## Al-doped, O-deficient tetragonal HfO2 (P42/nmc) with Al on 6.25% of cation sites and compensating vacancies on 1.56% of O sites, lattice-matched to the polar phase's (001) plane under +1% biaxial strain, own minimum-energy orientation, cation disorder from a single Hf30Al2O63 SQS
LDA results
remark: the same calculation in r2SCAN+rVV10 missed its lab check; the tetragonal cell is distorted, and is tetragonal only on average
energy relative to the polar orthorhombic Pca2_1 film: 23.3 meV per formula unit

## amorphous indium gallium zinc oxide with an atomic ratio of In:Ga:Zn = 10:1:1, Ga atom (bonded to 5 O; 3.50 Å from the defect) at interstitial H (charge -1; as H on metal; nearest metals Zn at 1.8 Å, In at 2.0 Å, In at 2.1 Å, Zn at 3.2 Å and In at 3.3 Å)
r2SCAN results
remark: not checked against measurements; a learned potential made the glass; usually not the lowest form at this charge; without the cell's charged background, about 0.2 eV higher per unit of positive charge; with the core hole its sign may differ
ΔEB(Ga 1s, initial state) with respect to the pristine-film Ga average: -0.17 eV
initial-state Ga 1s core-level binding energy shift relative to the same atom in the defect-free structure: -0.06 eV

## SrTiO3 crystallized in a perovskite lattice, (110) film at +3% biaxial strain, space group Cc, pseudocubic axes a ≤ b, single domain at 0 K and fixed strain
PBEsol results
remark: the same calculation in r2SCAN+rVV10 missed its lab check; the cell is polar, so this may be a frozen ferroelectric's response; omits the quantum motion that keeps real SrTiO3 non-polar
average static permittivity ⟨εs⟩: 73.3
out-of-plane static dielectric constant: 72.1
static εr (E ∥ a): 79.7
static dielectric tensor component εbb: 79.7
static permittivity εc: 60.3

## gaseous AlF2, name: aluminium difluoride
CCSD(T)//ωB97X-D3(BJ) results
adiabatic ionization energy: 8.63 eV

## single-atom I adsorbate on the Ru(0001) facet
detailed balance with unit sticking on rev-vdW-DF2 results
remark: this method missed its lab check on binding energies
log10 k_des (s⁻¹) at 200 °C: -24.8
log10 k_des (s⁻¹) at 300 °C: -18.0
log10 k_des (s⁻¹) at 400 °C: -13.2

## electron-induced cleavage of a free Lu(OH)3 molecule into neutral Lu(OH)2, the OH⁺ fragment ion and 2 outgoing electrons
B2GP-PLYP-D3(BJ)//ωB97X-D3(BJ) results
remark: not checked against measurements
thermochemical onset at 0 K: 18.05 eV

## amorphous form of InGaZnO4, Ga atom (bonded to 4 O; 2.24 Å from the defect) at an O vacancy holding one H (charge +1; as H on metal; the missing O was bonded to 2 Ga and 1 Zn; nearest metals Zn at 2.2 Å, Ga at 2.2 Å, Ga at 2.4 Å, Zn at 2.8 Å and Ga at 3.2 Å)
LAK on r2SCAN geometries results
remark: such values missed their lab check; a learned potential made the glass
⁷¹Ga quadrupole coupling constant (C_Q): -21.3 MHz

## one Al atom adsorbed on 2% biaxially tensile-strained free-standing pristine monolayer h-BN
RPBE on r2SCAN+rVV10 geometries results
remark: the same calculation in r2SCAN+rVV10 missed its lab check
E_ads at the most favorable site, referenced to the isolated atom, positive for binding: -0.04 eV
penetration transition-state energy vs. free atom: 5.64 eV

## cubic ordered In0.75Al0.25As (space group P-43m), point defect Cl_{i}, ordered alloy
r2SCAN+rVV10 with HSE06 band edges results
remark: a lower state may be missing; spin-orbit coupling matters here, and is left out
(+1/-1) charge transition level above the VBM: 0.83 eV
(+1/-1) charge transition level below the CBM: 0.20 eV

## clean Mo(110), Al atom (bonded to 3 C, and to 3 Mo of the surface) of intact adsorbed AlMe3, coverage = 0.89/nm2
RPBE ΔSCF on r2SCAN+rVV10 geometries results
remark: its lab check passed, but had no case like this; its calibration, in a metal, may not carry over; at best metastable, as a reacted form is lower
EB(Al 2p3/2) (EF = 0, calibrated to one experimental line): 72.25 eV

## SiO2 on the polar faces of 4H-SiC (model 4), C atom (bonded to 4 Si at 1.85 to 1.90 Å; 2.6 Å from the defect's centre; 1.4 Å into the 4H-SiC from the interface at the Si face (0001) of 4H-SiC) at a C dangling bond (backed by three Si, a C adatom on the hollow site) (charge 0; spin moment 1 μB; 0.4 Å into the amorphous SiO2 from the interface at the Si face (0001) of 4H-SiC) in a stack
PBEsol ΔSCF on HSE06 geometries results
remark: atoms' shifts narrowly missed their lab check; one small model of the interface
initial-state component of the C 1s CLS vs. the same atom in the defect-free cell: 0.15 eV
C 1s chemical shift due to final-state effects, relative to the same atom in the defect-free system: -0.08 eV

## beta-gallium oxide (space group C2/m), C_{O}-Ga_{i} pair, charge +1, on the Ga site with 4 O at 1.84 to 1.87 Å and the O site with 3 Ga at 1.84 to 1.94 Å, atom: O with 4 Ga at 1.90 to 2.05 Å, 2.0 Å from the defect
PBEsol ΔSCF on r2SCAN geometries results
remark: such values missed their lab check
O 1s BE shift referenced to the same crystallographic site in the pristine host: 0.81 eV
O 1s XPS chemical shift vs. the mean of all oxygen sites in the defect-free crystal: 0.59 eV

## gas-phase reaction SnMe3(OH) → SnMe3 + OH
PBE0-D3(BJ) results
d(Sn-O) to the leaving ligand in the reactant: 1.987 angstrom
total Mayer-Wiberg bond order to the leaving ligand: 0.72
compliance-based force constant of the bond that breaks: 298 N/m
net Bader charge on the leaving group in the reactant: -0.67 e
De (frozen fragment geometries): 404 kJ/mol

## vapor-phase N2H4 addition to MoO2I2 producing MoO(NH2NH)(OH)I2
ωB97X-D3(BJ) results
entropy of reaction at 298 K and 1 bar: -175.3 J/(mol K)
zero-point vibrational energy contribution to the heat of reaction: 5.8 kJ/mol

## gaseous TaI3, name: tantalum triiodide
ωB97M-V//ωB97X-D3(BJ) results
remark: not checked against measurements; a ground state's spin is unsure
first vertical ionization energy: 7.26 eV
adiabatic ionization energy: 7.16 eV
adiabatic electron affinity Eea: 2.03 eV

## Rh(111) with 1.0×10¹⁴ cm⁻² F adsorbed on the terrace, etch step *RhF2 + *F → RhF3(g) (the Rh is an adatom, and takes F from the terrace), 0.99 nm² surface cell
r2SCAN+rVV10 results
remark: a structure isn't fully relaxed; r2SCAN+rVV10's magnetism here may be an artefact; the open-shell product is less sure
ZPE(separated products) − ZPE(reactants): -0.02 eV

## amorphous SiO2 with 4.1 OH/nm², reaction [C6H4N3]* + Ru(EtCp)2 → EtCp* + [C6H4N3]Ru(EtCp) (Ru(EtCp)2 = bis(ethylcyclopentadienyl)ruthenium) at a full inhibitor layer of benzotriazole (bound by benzotriazole + OH* → C6H4N3* + H2O; 2.1 per nm²), less one molecule per cell,, 1.45 nm² supercell
optB88-vdW//r2SCAN+rVV10 results
remark: not checked against measurements; one patch of a glass that a learned potential made; the reference layer relaxed to a lower form; the slab has a lower form
energy change of reaction from isolated reactants to adsorbed products: 1.33 eV

## Si substituting for Ti at the coincidence interface of C54 TiSi2(001) with Ru(0001), one antisite atom per 0.79 nm², matched at 1:3 surface cells, rotated by 29.9°, Ru strained by 2% and 1.4%, with a the shortest axis and c the longest
PBEsol results
remark: the same calculation in r2SCAN missed its lab check; an idealized interface, with no sites tried inside the Ru; the conductor would break within itself first
Rice–Wang work-of-separation change per antisite atom with the antisite on the Ru fracture surface, negative if embrittling: -1.41 eV

## cubic iridium (space group Fm-3m), freestanding 1.77 nm (110) film, 13 monolayers
RPBE on rescaled r2SCAN geometries results
remark: this method missed its lab check on elements' work functions
WF: 4.79 eV

## hydroxylated α-Al2O3(0001) surface with 15.3 bridging OH groups per nm², band of the O-H stretch of OH bonded to two Al (the higher in wavenumber of 2 such; 3 modes per cell) at the reacting site before the step O-H* + MoF6 → O-MoF5* + HF, cell area 1.4 nm²
PBEsol results
remark: not checked against measurements; rough, from few k-points
infrared band strength per cell, summed over the two in-plane axes: 14 km/mol

## gaseous RuH⁻, anion of: ruthenium monohydride
ωB97M-V//ωB97X-D3(BJ) results
remark: spin-contaminated
multiplicity of the electronic ground state: 3

## β-Si3N4 (space group P63/m), Sb on Si's site, charge +1, no free-carrier scattering, 1e20 defects/cm³, averaged over directions
r2SCAN + T-matrix and Boltzmann transport results
remark: this method missed its lab check on dopants that give free carriers; the defect's scattering is probably a little low; may not be converged in the phonon mesh; this method makes the pure crystal's conductivity far too high
lattice thermal conductivity κL at 300 K for a boundary mean free path of 20 nm: 17.3 W m-1 K-1
lattice thermal conductivity κL at 300 K for a boundary mean free path of 100 nm: 30.5 W m-1 K-1
lattice thermal conductivity κL at 300 K for a boundary mean free path of 1000 nm: 46.1 W m-1 K-1

## gaseous propionic acid (EtCOOH), C atom (bonded to 3 H and C), isolated-molecule calculation
HSE06 ΔSCF on r2SCAN+rVV10 geometries results
EB(C 1s) (E_vac = 0, calibrated to one experimental line): 290.96 eV
C 1s XPS peak shift in binding energy, referenced to C with 4 bonded H neighbours in CH4 vapour: 0.11 eV

## monoclinic HfO2(010) between Mo(110) electrodes, Mo atom (bonded to 1 O at 2.07 Å and 9 Mo at 2.57 to 3.18 Å; in the electrode's outer plane) in a stack
r2SCAN results
remark: one small model of the interface
ground-state Bader charge of Mo: 0.28 e

## amorphous indium gallium zinc oxide with an atomic ratio of In:Ga:Zn = 3:1:2, O atom (neighbours Ga at 1.89 Å (which has 4 O), Zn at 2.00 Å (3 O), In at 2.20 Å (6 O), In at 2.41 Å (6 O); 2.61 Å from the defect) at an O vacancy holding one H (charge +1; as H on metal; the missing O was bonded to 3 In and 1 Zn; nearest metals Zn at 1.7 Å, In at 2.2 Å, In at 2.5 Å, In at 2.6 Å and In at 3.4 Å)
LAK ΔSCF on r2SCAN geometries results
remark: not checked against measurements; a learned potential made the glass; includes a lasting rearrangement of the glass; without the cell's charged background, about 0.2 eV higher per unit of positive charge
EB(O 1s) − ⟨EB(O 1s, defect-free film)⟩: 0.38 eV

## the reaction Al(C2H5)* → Al* + C2H5* on Al-terminated θ-CuAl2(001)
optB88-vdW//rev-vdW-DF2 results
remark: this method puts whole depositions too far uphill
energy change of the surface reaction, each species adsorbed on its own: -0.26 eV

## V_Os on OsAl(100) (CsCl prototype, Al termination), non-reconstructed surface, lowest-γ termination
r2SCAN + transition-state theory with r2SCAN vibrations results
remark: this method missed its lab check on pure metals' adatoms; uses lower magnetic states in which it wasn't relaxed
base-10 logarithm of the defect diffusion coefficient (cm²/s) at 300 °C: -25.5
log10 of the surface mass-transport diffusivity δD (cm³/s) at 100 °C, stoichiometric crystal: -59.0
log10 of the surface mass-transport diffusivity δD (cm³/s) at 300 °C, stoichiometric crystal: -41.1
log10 of the surface mass-transport diffusivity δD (cm³/s) at 400 °C, stoichiometric crystal: -36.1

## La-doped, O-deficient tetragonal ZrO2 (P42/nmc) with La on 12.5% of cation sites and compensating vacancies on 3.12% of O sites, fully relaxed, single Zr28La4O62 SQS
HSE06 on r2SCAN+rVV10 geometries results
remark: the same calculation in r2SCAN+rVV10 missed its lab check; the polar phase is strongly distorted
relative energy (polar Pca2_1 phase = 0): -24.3 meV per formula unit

## gas-phase dissociative electron attachment e⁻ + TiMeCl2 → TiCl2 + CH3⁻
B2GP-PLYP-D3(BJ)//ωB97X-D3(BJ) results
remark: not checked against measurements
thermochemical onset at 0 K: 2.50 eV

## NH2⁻ formation from H2NCH2CH2NH2 by gas-phase DEA with loss of neutral NH2CH2CH2, parent molecule: ethylenediamine
B2GP-PLYP-D3(BJ)//ωB97X-D3(BJ) results
remark: not checked against measurements
thermochemical onset at 0 K: 2.91 eV

## Zn(C5H14N2)Cl2(s) (C5H14N2 = CN(C)CCCN in SMILES notation), P21/c molecular crystal with 8 formula units in the primitive unit cell
rev-vdW-DF2 results
mean bond length ⟨d(Zn–Cl)⟩: 2.255 angstrom
mean bond length ⟨d(Zn–N)⟩: 2.062 angstrom
smallest intermolecular Cl–H separation: 2.28 angstrom
shortest intermolecular d(H···H): 2.07 angstrom
smallest intermolecular Cl–N separation: 3.28 angstrom
smallest intermolecular Zn–N separation: 3.78 angstrom

## SrHfO3 in the perovskite structure with 1 Y and 1 F substituting for Hf and O, respectively, per 8 f.u., lowest-energy configuration found, zero stress, space group P1, pseudocubic axes with a ≤ b ≤ c
r2SCAN+rVV10 results
remark: not checked against measurements
a-axis length: 4.096 angstrom
b-axis lattice constant: 4.098 angstrom
unit-cell dimension c: 4.099 angstrom
cell volume divided by the number of formula units: 68.82 Å³
mean angle subtended at a shared anion by adjacent octahedral cations: 155.7 °
maximum deviation from 90° of the angles between lattice vectors: 0.4 °